Simulation summary

Task: estimate the scalar-relativistic Hartree-Fock result for a single gas-phase pair of neutral Be and O atoms (b = 0 trajectory on the lowest electronic state found, as a function of relative translational energy) (remark: not checked against measurements).
Answer: minimum internuclear distance at a collision energy of 1 eV 1.059 Å, minimum internuclear distance at a collision energy of 3 eV 1.004 Å, minimum internuclear distance at a collision energy of 10 eV 0.892 Å, minimum internuclear distance at a collision energy of 30 eV 0.738 Å, minimum internuclear distance at a collision energy of 100 eV 0.504 Å and minimum internuclear distance at a collision energy of 300 eV 0.3178 Å

Task: estimate the scalar-relativistic LDA result for a single gas-phase pair of neutral Ni and Te atoms (b = 0 trajectory on the lowest electronic state found, as a function of relative translational energy) (remark: not checked against measurements).
Answer: minimum internuclear distance at a collision energy of 1000 eV 0.624 Å and minimum internuclear distance at a collision energy of 3000 eV 0.4507 Å

Task: estimate the scalar-relativistic Hartree-Fock result for an isolated pair of neutral Cr and I atoms (lowest electronic state found, head-on collision, by centre-of-mass energy) (remark: not checked against measurements).
Answer: minimum internuclear distance at a collision energy of 1 eV 2.047 Å, minimum internuclear distance at a collision energy of 3 eV 1.938 Å, minimum internuclear distance at a collision energy of 10 eV 1.718 Å, minimum internuclear distance at a collision energy of 30 eV 1.452 Å, minimum internuclear distance at a collision energy of 100 eV 1.148 Å and minimum internuclear distance at a collision energy of 300 eV 0.878 Å

Task: estimate the scalar-relativistic PBE0 result for a single gas-phase pair of neutral Ne and Br atoms (b = 0 trajectory on the lowest electronic state found, as a function of relative translational energy) (remark: not checked against measurements).
Answer: minimum internuclear distance at a collision energy of 1000 eV 0.4454 Å and minimum internuclear distance at a collision energy of 3000 eV 0.2921 Å

Task: estimate the scalar-relativistic PBE0 result for a single gas-phase pair of neutral Zn and Rh atoms (b = 0 trajectory on the lowest electronic state found, as a function of relative translational energy) (remark: not checked against measurements).
Answer: minimum internuclear distance at a collision energy of 1000 eV 0.612 Å and minimum internuclear distance at a collision energy of 3000 eV 0.4417 Å

Q: What does scalar-relativistic PBE0 give for an isolated pair of neutral Ge and Ta atoms (lowest electronic state found, head-on collision, by centre-of-mass energy) (remark: not checked against measurements)?
A: The minimum internuclear distance at a collision energy of 300 eV is 0.887 Å, the minimum internuclear distance at a collision energy of 1000 eV is 0.662 Å and the minimum internuclear distance at a collision energy of 3000 eV is 0.4873 Å.

Q: What does scalar-relativistic CCSD(T) give for a single gas-phase pair of neutral Co and Au atoms (b = 0 trajectory on the lowest electronic state found, as a function of relative translational energy) (remark: not checked against measurements)?
A: The minimum internuclear distance at a collision energy of 30 eV is 1.375 Å and the minimum internuclear distance at a collision energy of 100 eV is 1.106 Å.

Task: estimate the scalar-relativistic CCSD(T) result for a single gas-phase pair of neutral Tc and Ta atoms (b = 0 trajectory on the lowest electronic state found, as a function of relative translational energy) (remark: not checked against measurements; lacks spin-orbit coupling, which matters here).
Answer: minimum internuclear distance at a collision energy of 1 eV 1.613 Å

Task: estimate the scalar-relativistic LDA result for a single gas-phase pair of neutral Ti and V atoms (b = 0 trajectory on the lowest electronic state found, as a function of relative translational energy) (remark: not checked against measurements).
Answer: minimum internuclear distance at a collision energy of 1000 eV 0.4931 Å and minimum internuclear distance at a collision energy of 3000 eV 0.3307 Å

Task: estimate the scalar-relativistic MP2 result for a single gas-phase pair of neutral He and Se atoms (b = 0 trajectory on the lowest electronic state found, as a function of relative translational energy) (remark: not checked against measurements).
Answer: minimum internuclear distance at a collision energy of 1 eV 1.924 Å, minimum internuclear distance at a collision energy of 3 eV 1.345 Å, minimum internuclear distance at a collision energy of 10 eV 1.034 Å, minimum internuclear distance at a collision energy of 30 eV 0.817 Å, minimum internuclear distance at a collision energy of 100 eV 0.592 Å and minimum internuclear distance at a collision energy of 300 eV 0.3942 Å

Task: estimate the scalar-relativistic CCSD(T) result for a single gas-phase pair of neutral As and Xe atoms (b = 0 trajectory on the lowest electronic state found, as a function of relative translational energy) (remark: not checked against measurements).
Answer: minimum internuclear distance at a collision energy of 1 eV 2.784 Å, minimum internuclear distance at a collision energy of 3 eV 2.228 Å, minimum internuclear distance at a collision energy of 10 eV 1.837 Å, minimum internuclear distance at a collision energy of 30 eV 1.529 Å, minimum internuclear distance at a collision energy of 100 eV 1.197 Å and minimum internuclear distance at a collision energy of 300 eV 0.923 Å

Q: What does scalar-relativistic CCSD(T) give for a single gas-phase pair of neutral Li and Rh atoms (b = 0 trajectory on the lowest electronic state found, as a function of relative translational energy) (remark: not checked against measurements)?
A: The minimum internuclear distance at a collision energy of 1 eV is 1.535 Å, the minimum internuclear distance at a collision energy of 3 eV is 1.359 Å, the minimum internuclear distance at a collision energy of 10 eV is 1.139 Å, the minimum internuclear distance at a collision energy of 30 eV is 0.932 Å, the minimum internuclear distance at a collision energy of 100 eV is 0.696 Å and the minimum internuclear distance at a collision energy of 300 eV is 0.4971 Å.

Task: estimate the scalar-relativistic Hartree-Fock result for a single gas-phase pair of neutral Ti and Ni atoms (b = 0 trajectory on the lowest electronic state found, as a function of relative translational energy) (remark: not checked against measurements).
Answer: minimum internuclear distance at a collision energy of 10 eV 1.520 Å, minimum internuclear distance at a collision energy of 30 eV 1.180 Å, minimum internuclear distance at a collision energy of 100 eV 0.916 Å, minimum internuclear distance at a collision energy of 300 eV 0.701 Å, minimum internuclear distance at a collision energy of 1000 eV 0.512 Å and minimum internuclear distance at a collision energy of 3000 eV 0.3494 Å

Q: What does scalar-relativistic CCSD(T) give for a single gas-phase pair of neutral Mo and Ru atoms (b = 0 trajectory on the lowest electronic state found, as a function of relative translational energy) (remark: not checked against measurements)?
A: The minimum internuclear distance at a collision energy of 300 eV is 0.904 Å, the minimum internuclear distance at a collision energy of 1000 eV is 0.679 Å and the minimum internuclear distance at a collision energy of 3000 eV is 0.4813 Å.

Q: What does scalar-relativistic LDA give for a single gas-phase pair of neutral Br and Re atoms (b = 0 trajectory on the lowest electronic state found, as a function of relative translational energy) (remark: not checked against measurements)?
A: The minimum internuclear distance at a collision energy of 300 eV is 0.920 Å, the minimum internuclear distance at a collision energy of 1000 eV is 0.681 Å and the minimum internuclear distance at a collision energy of 3000 eV is 0.504 Å.

Task: estimate the scalar-relativistic PBE0 result for a single gas-phase pair of neutral Zr and Rh atoms (b = 0 trajectory on the lowest electronic state found, as a function of relative translational energy) (remark: not checked against measurements).
Answer: minimum internuclear distance at a collision energy of 1000 eV 0.675 Å and minimum internuclear distance at a collision energy of 3000 eV 0.4779 Å

Q: What does scalar-relativistic CCSD(T) give for a single gas-phase pair of neutral B and Sb atoms (b = 0 trajectory on the lowest electronic state found, as a function of relative translational energy) (remark: not checked against measurements)?
A: The minimum internuclear distance at a collision energy of 1 eV is 1.582 Å, the minimum internuclear distance at a collision energy of 3 eV is 1.500 Å, the minimum internuclear distance at a collision energy of 10 eV is 1.332 Å, the minimum internuclear distance at a collision energy of 30 eV is 1.108 Å, the minimum internuclear distance at a collision energy of 100 eV is 0.834 Å and the minimum internuclear distance at a collision energy of 300 eV is 0.616 Å.

Q: What does scalar-relativistic Hartree-Fock give for a single gas-phase pair of neutral Hf and Bi atoms (b = 0 trajectory on the lowest electronic state found, as a function of relative translational energy) (remark: not checked against measurements)?
A: The minimum internuclear distance at a collision energy of 300 eV is 1.037 Å, the minimum internuclear distance at a collision energy of 1000 eV is 0.784 Å and the minimum internuclear distance at a collision energy of 3000 eV is 0.591 Å.

Task: estimate the scalar-relativistic LDA result for a single gas-phase pair of neutral K and Se atoms (b = 0 trajectory on the lowest electronic state found, as a function of relative translational energy) (remark: not checked against measurements).
Answer: minimum internuclear distance at a collision energy of 1 eV 1.927 Å, minimum internuclear distance at a collision energy of 3 eV 1.814 Å, minimum internuclear distance at a collision energy of 10 eV 1.588 Å, minimum internuclear distance at a collision energy of 30 eV 1.319 Å, minimum internuclear distance at a collision energy of 100 eV 1.035 Å and minimum internuclear distance at a collision energy of 300 eV 0.771 Å

Q: What does scalar-relativistic CCSD(T) give for a single gas-phase pair of neutral Cr and Ru atoms (b = 0 trajectory on the lowest electronic state found, as a function of relative translational energy) (remark: not checked against measurements; less sure, as one determinant describes the pair poorly)?
A: The minimum internuclear distance at a collision energy of 1 eV is 1.554 Å, the minimum internuclear distance at a collision energy of 3 eV is 1.492 Å, the minimum internuclear distance at a collision energy of 10 eV is 1.371 Å and the minimum internuclear distance at a collision energy of 30 eV is 1.212 Å.

Task: estimate the scalar-relativistic CCSD(T) result for a single gas-phase pair of neutral P and Zr atoms (b = 0 trajectory on the lowest electronic state found, as a function of relative translational energy) (remark: not checked against measurements).
Answer: minimum internuclear distance at a collision energy of 1 eV 1.730 Å, minimum internuclear distance at a collision energy of 3 eV 1.667 Å, minimum internuclear distance at a collision energy of 10 eV 1.518 Å, minimum internuclear distance at a collision energy of 30 eV 1.301 Å, minimum internuclear distance at a collision energy of 100 eV 1.030 Å and minimum internuclear distance at a collision energy of 300 eV 0.772 Å

Task: estimate the scalar-relativistic Hartree-Fock result for a single gas-phase pair of neutral Cr and Ba atoms (b = 0 trajectory on the lowest electronic state found, as a function of relative translational energy) (remark: not checked against measurements).
Answer: minimum internuclear distance at a collision energy of 1000 eV 0.619 Å and minimum internuclear distance at a collision energy of 3000 eV 0.4427 Å

Task: estimate the scalar-relativistic ωB97M-V result for a single gas-phase pair of neutral O and Tl atoms (b = 0 trajectory on the lowest electronic state found, as a function of relative translational energy) (remark: not checked against measurements; lacks spin-orbit coupling, which matters here).
Answer: minimum internuclear distance at a collision energy of 1 eV 1.546 Å, minimum internuclear distance at a collision energy of 3 eV 1.484 Å, minimum internuclear distance at a collision energy of 10 eV 1.353 Å, minimum internuclear distance at a collision energy of 30 eV 1.176 Å, minimum internuclear distance at a collision energy of 100 eV 0.938 Å and minimum internuclear distance at a collision energy of 300 eV 0.716 Å

Task: estimate the scalar-relativistic CCSD(T) result for a single gas-phase pair of neutral Ti and Sn atoms (b = 0 trajectory on the lowest electronic state found, as a function of relative translational energy) (remark: not checked against measurements; less sure, as one determinant describes the pair poorly).
Answer: minimum internuclear distance at a collision energy of 1 eV 2.059 Å

Q: What does scalar-relativistic LDA give for a single gas-phase pair of neutral Fe and Xe atoms (b = 0 trajectory on the lowest electronic state found, as a function of relative translational energy) (remark: not checked against measurements)?
A: The minimum internuclear distance at a collision energy of 1 eV is 2.131 Å, the minimum internuclear distance at a collision energy of 3 eV is 1.890 Å, the minimum internuclear distance at a collision energy of 10 eV is 1.636 Å, the minimum internuclear distance at a collision energy of 30 eV is 1.386 Å, the minimum internuclear distance at a collision energy of 100 eV is 1.101 Å and the minimum internuclear distance at a collision energy of 300 eV is 0.865 Å.

Task: estimate the scalar-relativistic r²SCAN result for a single gas-phase pair of neutral Nb and Rh atoms (b = 0 trajectory on the lowest electronic state found, as a function of relative translational energy) (remark: not checked against measurements).
Answer: minimum internuclear distance at a collision energy of 1000 eV 0.679 Å and minimum internuclear distance at a collision energy of 3000 eV 0.4811 Å

Task: estimate the scalar-relativistic LDA result for a single gas-phase pair of neutral Zn and Tl atoms (b = 0 trajectory on the lowest electronic state found, as a function of relative translational energy) (remark: not checked against measurements; lacks spin-orbit coupling, which matters here).
Answer: minimum internuclear distance at a collision energy of 1 eV 2.068 Å, minimum internuclear distance at a collision energy of 3 eV 1.904 Å, minimum internuclear distance at a collision energy of 10 eV 1.666 Å, minimum internuclear distance at a collision energy of 30 eV 1.423 Å and minimum internuclear distance at a collision energy of 100 eV 1.153 Å

Q: What does scalar-relativistic Hartree-Fock give for a single gas-phase pair of neutral As and Tc atoms (b = 0 trajectory on the lowest electronic state found, as a function of relative translational energy) (remark: not checked against measurements)?
A: The minimum internuclear distance at a collision energy of 1 eV is 2.083 Å, the minimum internuclear distance at a collision energy of 3 eV is 1.908 Å, the minimum internuclear distance at a collision energy of 10 eV is 1.654 Å, the minimum internuclear distance at a collision energy of 30 eV is 1.403 Å, the minimum internuclear distance at a collision energy of 100 eV is 1.122 Å and the minimum internuclear distance at a collision energy of 300 eV is 0.866 Å.

Q: What does scalar-relativistic Hartree-Fock give for an isolated pair of neutral Zn and Nb atoms (lowest electronic state found, head-on collision, by centre-of-mass energy) (remark: not checked against measurements)?
A: The minimum internuclear distance at a collision energy of 1 eV is 2.330 Å, the minimum internuclear distance at a collision energy of 3 eV is 2.032 Å, the minimum internuclear distance at a collision energy of 10 eV is 1.683 Å, the minimum internuclear distance at a collision energy of 30 eV is 1.373 Å, the minimum internuclear distance at a collision energy of 100 eV is 1.067 Å and the minimum internuclear distance at a collision energy of 300 eV is 0.823 Å.

Task: estimate the scalar-relativistic Hartree-Fock result for a single gas-phase pair of neutral La and Pt atoms (b = 0 trajectory on the lowest electronic state found, as a function of relative translational energy) (remark: not checked against measurements).
Answer: minimum internuclear distance at a collision energy of 300 eV 1.027 Å, minimum internuclear distance at a collision energy of 1000 eV 0.776 Å and minimum internuclear distance at a collision energy of 3000 eV 0.573 Å

Q: What does scalar-relativistic ωB97M-V give for a single gas-phase pair of neutral Mg and Tl atoms (b = 0 trajectory on the lowest electronic state found, as a function of relative translational energy) (remark: not checked against measurements; lacks spin-orbit coupling, which matters here)?
A: The minimum internuclear distance at a collision energy of 1 eV is 2.268 Å, the minimum internuclear distance at a collision energy of 3 eV is 2.008 Å, the minimum internuclear distance at a collision energy of 10 eV is 1.668 Å, the minimum internuclear distance at a collision energy of 30 eV is 1.356 Å, the minimum internuclear distance at a collision energy of 100 eV is 1.057 Å and the minimum internuclear distance at a collision energy of 300 eV is 0.806 Å.

Task: estimate the scalar-relativistic r²SCAN result for a single gas-phase pair of neutral Sn and Xe atoms (b = 0 trajectory on the lowest electronic state found, as a function of relative translational energy) (remark: not checked against measurements).
Answer: minimum internuclear distance at a collision energy of 1 eV 2.525 Å, minimum internuclear distance at a collision energy of 3 eV 2.271 Å, minimum internuclear distance at a collision energy of 10 eV 1.948 Å, minimum internuclear distance at a collision energy of 30 eV 1.633 Å, minimum internuclear distance at a collision energy of 100 eV 1.288 Å and minimum internuclear distance at a collision energy of 300 eV 1.013 Å